DFT results

| formula | case | functional | remark | result |
|---|---|---|---|---|
| surface reaction HCOOH_ads → CHOH_ads + O_ads on Ir(111) with 3.9 × 10¹⁴ cm⁻² of preadsorbed CO | periodic surface cell of 1.03 square nanometres | rev-vdW-DF2 | not checked against measurements | reaction energy (each species adsorbed separately) 0.32 eV |
| a-C:H with 36 at.% H (modeled as C96H54) | reaction C-C + HBr → C-Br + H-C of one molecule with one C-C bond, one 1.55-Å bond chosen because its product lies low, the C under attack bonded to 1 H and 2 C, the departing C to 1 H and 3 C at 103°, 114° and 117° to that bond | rev-vdW-DF2 on r2SCAN+rVV10 geometries | the same calculation in r2SCAN+rVV10 missed its lab check on reaction energies; the glass is a bond-switching model; the molecule splits at another bond first | reaction energy (from the free gas and the empty glass, negative if favourable) 0.12 eV |
| the reaction RuF5* → RuF4* + F* on Al/Ru-terminated RuAl(110) | - | r2SCAN+rVV10//rev-vdW-DF2 | this method puts whole depositions too far uphill; the energy of spin polarization is rev-vdW-DF2's; the slab's lower magnetic state isn't used | reaction energy (each species adsorbed separately) -0.94 eV |
| amorphous SrTiO3 | reaction Sr-O + NH3 → Sr-NH2 + H-O of one molecule with one Sr-O bond, at one 2.54 Å bond picked for a low transition state, with the attacked Sr bonded to 6 O, and the leaving O to 1 Ti and 3 Sr at angles of 98°, 109° and 133° to the bond | PBE0-D3(BJ) on r2SCAN+rVV10 geometries | the same calculation in r2SCAN+rVV10 missed its lab check on reaction energies; a learned potential made the glass; other bonds change too; the search is unsure in glasses with a metal; the attacked bond doesn't fully break | reaction energy (from the free gas and the empty glass, negative if favourable) 0.05 eV |
| CH3CH* → CH3C* + H* on the Ni/Si-terminated NiSi(010) surface (lattice parameters b < a < c) | - | rev-vdW-DF2 | not checked against measurements | reaction energy (each species adsorbed separately) 0.23 eV |
| α-cristobalite SiO2(101) with a single-silanol surface concentration of 4.9 × 10¹⁴ cm⁻² | reaction O-SiH(NMe2)2* + OH → O-SiH(NMe2)(OH)* + NMe2 (ligand's substitution by a radical; following O-H* + SiH(NMe2)3 → O-SiH(NMe2)2* + HNMe2; the grafted Si is bonded to one O of the surface), computational cell spanning 1.63 nm^2 | RPBE//r2SCAN+rVV10 | not checked against measurements | reaction energy (from the separated reactants to the separated products) -1.85 eV; reaction energy (from the separated reactants to the separated products, at the best site found) -1.90 eV; reaction energy (from the separated reactants to the adsorbed products, before desorption) -2.02 eV; desorption energy of the gaseous product 0.17 eV |
| vitreous Nb2O5 | reaction Nb-O + HF → Nb-F + H-O of one molecule with one Nb-O bond, attack on the Nb of an NbO6 unit at one 3.99 Å bond chosen for a low saddle point, leaving O shared by 2 Nb at 55° and 167° to that bond | r2SCAN on r2SCAN+rVV10 geometries | the same calculation in r2SCAN+rVV10 missed its lab check on reaction energies; a learned potential made the glass; other bonds change too; the search is unsure in glasses with a metal; the molecule falls apart with no barrier; the attacked bond doesn't fully break; counted from a lower form of the glass | reaction energy (from the free gas and the empty glass, negative if favourable) -1.32 eV |
| the reaction CNH* → NH* + C* on Al-terminated Ni2Al3(10-11) | - | optB88-vdW//rev-vdW-DF2 | not checked against measurements | reaction energy (each species adsorbed separately) -1.68 eV |
| vitreous La2O3 | reaction La-O + NH3 → La-NH2 + H-O of one molecule with one La-O bond, at one 2.55 Å bond chosen for a low-lying TS, where the attacked La has 6 O neighbors and the leaving O has 4 La, at 89°, 94° and 122° to the bond | PBE0-D3(BJ) on r2SCAN+rVV10 geometries | the same calculation in r2SCAN+rVV10 missed its lab check on reaction energies; a learned potential made the glass; other bonds change too; the search is unsure in glasses with a metal; the attacked bond doesn't fully break | reaction energy (from the free gas and the empty glass, negative if favourable) -0.47 eV |
| vitreous MgSiO3 | reaction Mg-O + HCl → Mg-Cl + H-O of one molecule with one Mg-O bond, lowest value found among bonds of this type | PBE0-D3(BJ) on r2SCAN+rVV10 geometries | the same calculation in r2SCAN+rVV10 missed its lab check on reaction energies; a learned potential made the glass; the search is unsure in glasses with a metal; the attacked bond doesn't fully break | reaction energy (from the free gas and the empty glass, negative if favourable) -1.73 eV |
| PH3* → PH2* + H* on the Mo/Si-terminated (110) surface of tetragonal MoSi2 | - | optB88-vdW//rev-vdW-DF2 | not checked against measurements | reaction energy (each species adsorbed separately) 0.15 eV |
| amorphous Si44O66 (SiOₓ, x = 1.5) | reaction Si-Si + HCl → Si-Cl + H-Si of one molecule with one Si-Si bond, representative site, bond length 2.37 Å, first shell of attacked Si: 3 O + 1 Si, first shell of leaving Si: 2 O + 2 Si at 99°, 109°, 117° to the bond | r2SCAN on r2SCAN+rVV10 geometries | the same calculation in r2SCAN+rVV10 missed its lab check on reaction energies; the glass is a bond-switching model | reaction energy (from the free gas and the empty glass, negative if favourable) -0.29 eV |
| reaction HfCp(NH)Cl* → Hf(NH)Cl* + (Cp)* on Hf/N-terminated HfN(100) | - | RPBE//rev-vdW-DF2 | this method puts whole depositions too far uphill | reaction energy (each species adsorbed separately) 0.64 eV |
| Ge(111), with one H on each top Ge atom | etch step (*Ge)GeH3 → *GeH + GeH2(g) (GeH2 leaving), 1.25 nm² cell | HSE06-D3(BJ)//r2SCAN+rVV10 | r2SCAN+rVV10 missed its lab check on desorption | reaction energy (to the separated products) 2.47 eV |
| the reaction Ni(CH2CHCH2)(Cp)* → Ni(CH2CHCH2)* + (Cp)* on Al/Ni-terminated NiAl(110) precovered with 12.8 Al per nm² | 0.94 nm² cell | rev-vdW-DF2 | this method puts whole depositions too far uphill; the surface itself rearranges | reaction energy (each species adsorbed separately) -1.07 eV |
| the reaction cyclo[CH2CH2CHCHCH]* → CpH* + H* on Al-terminated D023-ZrAl3(110) | - | r2SCAN+rVV10//rev-vdW-DF2 | not checked against measurements | reaction energy (each species adsorbed separately) 0.34 eV |